LDA predicts that polar orthorhombic (Pca21) Hf0.5Zr0.5O2 with Mg on 6.25% of the cation sites and compensating vacancies on 3.12% of the O sites (clamped to the polar phase's (001) plane at 0% biaxial strain, in its own lowest orientation, one quasi-random Hf15Zr15Mg2O62 cell) (remark: not checked against measurements) has an energy difference from the polar Pca2_1 film, E − E_film(Pca2_1) of 0.0 meV per formula unit.
HSE06 on r2SCAN+rVV10 geometries predicts that orthorhombic antipolar Hf0.5Zr0.5O2 (space group No. 61, Pbca) containing zinc on 3.12% of its cation sites and charge-balancing oxygen vacancies on 1.56% of its O sites (clamped to the polar phase's (111) plane at 0% biaxial strain, in its own lowest orientation, one quasi-random Zr16Hf15ZnO63 cell) (remark: not checked against measurements) has an energy difference from the polar Pca2_1 film, E − E_film(Pca2_1) of -5.0 meV per formula unit.
LDA gives Hf0.5Zr0.5O2 in the polar orthorhombic phase (space group Pca2_1, No. 29) with uncompensated V_O on 3.12% of O sites (clamped to the polar phase's (111) plane at +2% biaxial strain, in its own lowest orientation, one quasi-random Hf16Zr16O62 cell) (remark: not checked against measurements) an energy difference from the polar Pca2_1 film, E − E_film(Pca2_1) of 0.0 meV per formula unit.
r2SCAN gives orthorhombic antipolar HfO2 (space group No. 61, Pbca) containing calcium on 6.25% of its cation sites and charge-balancing oxygen vacancies on 3.12% of its O sites (clamped to the polar phase's (001) plane at +2% biaxial strain, in its own lowest orientation, one quasi-random Hf30Ca2O62 cell) (remark: not checked against measurements) an energy difference from the polar Pca2_1 film, E − E_film(Pca2_1) of -30.2 meV per formula unit.
HSE06 on r2SCAN+rVV10 geometries gives HfO2, tetragonal, S.G. P42/nmc, cation sites 6.25% La and 6.25% Nb (clamped to the polar phase's (001) plane at 0% biaxial strain, in its own lowest orientation, one quasi-random Hf28La2Nb2O64 cell) (remark: the same calculation in r2SCAN+rVV10 missed its lab check; the tetragonal cell is distorted, and is tetragonal only on average) an energy difference from the polar Pca2_1 film, E − E_film(Pca2_1) of 34.5 meV per formula unit.
r2SCAN+rVV10 predicts that polar orthorhombic (Pca21) HfO2 with Er on 6.25% of the cation sites and compensating vacancies on 1.56% of the O sites (clamped to the polar phase's (111) plane at -2% biaxial strain, in its own lowest orientation, one quasi-random Hf30Er2O63 cell) (remark: not checked against measurements) has an energy difference from the polar Pca2_1 film, E − E_film(Pca2_1) of -0.6 meV per formula unit.
LDA gives polar orthorhombic (Pca21) ZrO2 with Lu on 6.25% of the cation sites and compensating vacancies on 1.56% of the O sites (clamped to the polar phase's (001) plane at 0% biaxial strain, in its own lowest orientation, one quasi-random Zr30Lu2O63 cell) (remark: not checked against measurements) an energy difference from the polar Pca2_1 film, E − E_film(Pca2_1) of 0.0 meV per formula unit.
r2SCAN gives polar orthorhombic (Pca21) Hf0.5Zr0.5O2 with Gd on 6.25% of the cation sites and compensating vacancies on 1.56% of the O sites (clamped to the polar phase's (001) plane at +2% biaxial strain, in its own lowest orientation, one quasi-random Hf15Zr15Gd2O63 cell) (remark: not checked against measurements) an energy difference from the polar Pca2_1 film, E − E_film(Pca2_1) of -14.4 meV per formula unit.
HSE06 on r2SCAN+rVV10 geometries predicts that polar orthorhombic (Pca21) ZrO2 with Be on 3.12% of the cation sites and compensating vacancies on 1.56% of the O sites (clamped to the polar phase's (111) plane at +2% biaxial strain, in its own lowest orientation, one quasi-random Zr31BeO63 cell) (remark: not checked against measurements) has an energy difference from the polar Pca2_1 film, E − E_film(Pca2_1) of -0.2 meV per formula unit.
LDA predicts that orthorhombic antipolar Hf0.5Zr0.5O2 (space group No. 61, Pbca) containing gadolinium on 12.5% of its cation sites and charge-balancing oxygen vacancies on 3.12% of its O sites (clamped to the polar phase's (001) plane at 0% biaxial strain, in its own lowest orientation, one quasi-random Hf14Zr14Gd4O62 cell) (remark: not checked against measurements) has an energy difference from the polar Pca2_1 film, E − E_film(Pca2_1) of 1.0 meV per formula unit.
PBEsol predicts that antipolar orthorhombic (Pbca) HfO2 with La on 6.25% of the cation sites and Ta on 6.25% of the cation sites (clamped to the polar phase's (001) plane at 0% biaxial strain, in its own lowest orientation, one quasi-random Hf28La2Ta2O64 cell) (remark: not checked against measurements) has an energy difference from the polar Pca2_1 film, E − E_film(Pca2_1) of -13.9 meV per formula unit.
r2SCAN+rVV10 predicts that Sr-doped m-HfO2 (P21/c), 6.25 cat% Sr, with 3.12% compensating O vacancies (clamped to the polar phase's (001) plane at 0% biaxial strain, in its own lowest orientation, one quasi-random Hf30Sr2O62 cell) (remark: not checked against measurements) has an energy difference from the polar Pca2_1 film, E − E_film(Pca2_1) of 6.3 meV per formula unit.
r2SCAN+rVV10 gives orthorhombic antipolar Hf0.5Zr0.5O2 (space group No. 61, Pbca) containing erbium on 6.25% of its cation sites and charge-balancing oxygen vacancies on 1.56% of its O sites (clamped to the polar phase's (111) plane at 0% biaxial strain, in its own lowest orientation, one quasi-random Hf15Zr15Er2O63 cell) (remark: not checked against measurements) an energy difference from the polar Pca2_1 film, E − E_film(Pca2_1) of -13.1 meV per formula unit.
HSE06 on r2SCAN+rVV10 geometries gives non-polar orthorhombic (Pbcn) Hf0.5Zr0.5O2 with Y on 6.25% of the cation sites and Ta on 6.25% of the cation sites (clamped to the polar phase's (001) plane at 0% biaxial strain, in its own lowest orientation, one quasi-random Hf14Zr14Y2Ta2O64 cell) (remark: not checked against measurements) an energy difference from the polar Pca2_1 film, E − E_film(Pca2_1) of 25.5 meV per formula unit.
r2SCAN+rVV10 gives non-polar orthorhombic (Pbcn) HfO2 with Ti on 12.5% of the cation sites (clamped to the polar phase's (001) plane at -2% biaxial strain, in its own lowest orientation, one quasi-random Hf28Ti4O64 cell) (remark: not checked against measurements) an energy difference from the polar Pca2_1 film, E − E_film(Pca2_1) of -12.5 meV per formula unit.
HSE06 on r2SCAN+rVV10 geometries gives tetragonal (P42/nmc) HfO2 with Ce on 12.5% of the cation sites (clamped to the polar phase's (001) plane at +2% biaxial strain, in its own lowest orientation, one quasi-random Hf28Ce4O64 cell) (remark: the same calculation in r2SCAN+rVV10 missed its lab check; the tetragonal cell is distorted, and is tetragonal only on average) an energy difference from the polar Pca2_1 film, E − E_film(Pca2_1) of -15.6 meV per formula unit.
PBEsol predicts that ZrO2, tetragonal, S.G. P42/nmc, cation sites 6.25% La and 6.25% Ta (clamped to the polar phase's (001) plane at -2% biaxial strain, in its own lowest orientation, one quasi-random Zr28La2Ta2O64 cell) (remark: the same calculation in r2SCAN+rVV10 missed its lab check) has an energy difference from the polar Pca2_1 film, E − E_film(Pca2_1) of -7.1 meV per formula unit.
HSE06 on r2SCAN+rVV10 geometries predicts that antipolar orthorhombic (Pbca) Hf0.5Zr0.5O2 with Ba on 3.12% of the cation sites and compensating vacancies on 1.56% of the O sites (clamped to the polar phase's (111) plane at +1% biaxial strain, in its own lowest orientation, one quasi-random Zr16Hf15BaO63 cell) (remark: not checked against measurements) has an energy difference from the polar Pca2_1 film, E − E_film(Pca2_1) of -7.3 meV per formula unit.
PBEsol predicts that tetragonal (P42/nmc) Hf0.5Zr0.5O2 with Sr on 3.12% of the cation sites and compensating vacancies on 1.56% of the O sites (clamped to the polar phase's (111) plane at 0% biaxial strain, in its own lowest orientation, one quasi-random Zr16Hf15SrO63 cell) (remark: the same calculation in r2SCAN+rVV10 missed its lab check) has an energy difference from the polar Pca2_1 film, E − E_film(Pca2_1) of 36.2 meV per formula unit.
r2SCAN+rVV10 predicts that m-phase HfO2 (P21/c) containing yttrium at 6.25% and niobium at 6.25% of all cations (clamped to the polar phase's (001) plane at -2% biaxial strain, in its own lowest orientation, one quasi-random Hf28Y2Nb2O64 cell) (remark: not checked against measurements) has an energy difference from the polar Pca2_1 film, E − E_film(Pca2_1) of -27.9 meV per formula unit.
LDA gives polar Pca2₁ orthorhombic Hf0.5Zr0.5O2 (clamped to the polar phase's (011) plane at +3% biaxial strain, in its own lowest orientation, one quasi-random Hf16Zr16O64 cell) (remark: not checked against measurements) an energy difference from the polar Pca2_1 film, E − E_film(Pca2_1) of 0.0 meV per formula unit.
r2SCAN+rVV10 predicts that cerium-doped tetragonal-phase ZrO2 (P42/nmc), doping level 12.5% of cation sites (clamped to the polar phase's (111) plane at 0% biaxial strain, in its own lowest orientation, one quasi-random Zr28Ce4O64 cell) (remark: this method missed its lab check) has an energy difference from the polar Pca2_1 film, E − E_film(Pca2_1) of 8.9 meV per formula unit.
HSE06 on r2SCAN+rVV10 geometries predicts that orthorhombic antipolar Hf0.5Zr0.5O2 (space group No. 61, Pbca) containing lutetium on 6.25% of its cation sites and charge-balancing oxygen vacancies on 1.56% of its O sites (clamped to the polar phase's (111) plane at 0% biaxial strain, in its own lowest orientation, one quasi-random Hf15Zr15Lu2O63 cell) (remark: not checked against measurements) has an energy difference from the polar Pca2_1 film, E − E_film(Pca2_1) of -7.5 meV per formula unit.
r2SCAN predicts that Y-doped m-HfO2 (P21/c), 12.5 cat% Y, with 3.12% compensating O vacancies (clamped to the polar phase's (001) plane at 0% biaxial strain, in its own lowest orientation, one quasi-random Hf28Y4O62 cell) (remark: not checked against measurements) has an energy difference from the polar Pca2_1 film, E − E_film(Pca2_1) of -25.5 meV per formula unit.